VN (P-6m2), Au migration by the interstitial mechanism; r2SCAN; Bader charge of Au (at the transition state) 0.04 e; magnetic moment of Au (at the transition state) 0 μB; relaxation volume (at the transition state) 25.1 Å³; shortest Au-N distance (at the transition state) 2.14 Å; shortest Au-V distance (at the transition state) 2.49 Å
otherwise H-terminated Ge(110), reaction BCl3(g) → BCl2* + Cl* (dissociative adsorption) at two bonded surface atoms (bare Ge and bare Ge), 1.36 nm² cell; HSE06-D3(BJ)//r2SCAN+rVV10 (remark: r2SCAN+rVV10 missed its lab check on barriers; a barrierless path may exist); activation barrier (from the adsorbed state) 0.07 eV; transition-state energy (relative to the separated reactants) -0.40 eV; reverse barrier 1.22 eV; overall barrier (largest rise from any state to a later one) 0.07 eV
intermediate of the gas-phase reaction RuCp2 + Si(OH)(OSiH3)3 → RuCp(OH) + Si(OSiH3)3(cyclo[CHCHCHCHCH]), singlet, with both the old and the new bonds; second reactant: a molecular model of a lone silanol; surface modeled: silica; PBE0-D3(BJ)//ωB97X-D3(BJ) (remark: not checked against measurements); enthalpy at 298 K relative to the separated reactants 190.1 kJ/mol
single Sr impurity in porous organosilicate glass (SiCOH) with methyl groups numbering two-thirds of the Si atoms, charge 0, mean over cells' lowest sites; HSE06 on r2SCAN geometries (remark: not checked against measurements; the glass is a bond-switching model); solution energy (against a free Sr atom) -1.29 eV
InGaZnO4 (amorphous, low density, 4.75 g/cm³), O atom (of a hydroxyl; neighbours Ga at 1.96 Å (which has 4 O), In at 2.20 Å (6 O), In at 2.49 Å (6 O); H at 0.982 Å; 0.98 Å from the defect) at interstitial H (charge +1; as a hydroxyl; nearest metals Zn at 2.4 Å, Ga at 2.5 Å, Ga at 2.6 Å, In at 2.8 Å and In at 3.0 Å); LAK with a full core hole on r2SCAN geometries (remark: such values missed their lab check; a learned potential made the glass; includes a lasting rearrangement of the glass); shift of the onset of the O K-edge absorption (relative to the same atom without the defect) 2.10 eV; shift of the centroid of the O K-edge absorption (relative to the same atom without the defect) 1.35 eV
monoclinic zirconia, substitutional Ti impurity at the Zr site, charge -1, spin 1/2, about C1 symmetry, nucleus: O with 3 Zr at 2.13 to 2.25 Å and 1 Ti at 2.20 Å, 2.2 Å from the atom with the most spin; r2SCAN on HSE06 geometries; quadrupole coupling eQVzz/h of ¹⁷O -0.53 MHz; net spin on the atom (in its Voronoi cell) 0.009 electrons
bare bixbyite In2O3(111), ligand transfer O* + CF4 → O-CF3* + F*, which hands F to a top In atom (originally bonded to 5 O), 1.78 nm² cell; r2SCAN+rVV10 (remark: not checked against measurements; the ligand ends on another atom); reaction energy (from the separated reactants to the product) -2.01 eV
tungsten disilicide (WSi2) (I4/mmm), Ge_i diffusion; PBEsol on r2SCAN geometries (remark: not checked against measurements); migration barrier (within the (001) plane) 2.25 eV; migration barrier (in all three dimensions) 2.97 eV
Ru at the fcc Cu Σ17(410)[001] symmetric tilt grain boundary, one solute atom per 0.79 nm²; r2SCAN (remark: not checked against measurements); free-surface segregation energy from a substitutional site in bulk Cu (negative if bound) (solute left where the cleavage finds it) 0.54 eV
β-Si3N4(0001) functionalized with NH2 at 6.0/nm² and NH at 6.0/nm², band of the antisymmetric N-H stretch of weakly hydrogen-bonded NH2 bonded to Hf and Si (one mode per cell) at the reacting site before the step N-H* + N-HfCl3* → (N)2HfCl2* + HCl (earlier: HfCl4 binds at N-H and loses Cl as HCl), 1.5 nm² cell; r2SCAN+rVV10 (remark: not checked against measurements); infrared intensity (per cell, field normal to the surface) 10 km/mol
a single Ga adatom on Al(111); transition-state theory on RPBE with r2SCAN+rVV10's prefactor (remark: the same calculation in r2SCAN+rVV10 missed its lab check on barriers; only a scale, as the barrier is under 3 kT); rate per path of hopping in the easiest direction (25 °C) 3.6e+11 s⁻¹; rate per path of hopping in the easiest direction (100 °C) 5e+11 s⁻¹; rate per path of hopping in the easiest direction (250 °C) 7.4e+11 s⁻¹; rate per path of hopping in the easiest direction (400 °C) 9.2e+11 s⁻¹
single Ga-for-B substitution adjacent to adsorbed atomic hydrogen in a monolayer of hexagonal BN in vacuum; HSE06 (remark: such sites, shapes and spins missed their lab check); net spin moment (charge +1) 0.0 μB; distance from the Ga atom to its nearest neighbour, N (charge +1) 1.75 Å; Bader charge of the Ga atom (charge +1) 1.69 e; distance from the H atom to its nearest neighbour, N (charge +1) 1.02 Å; Bader charge of the H atom (charge +1) 0.43 e; net spin moment (charge 0) 1 μB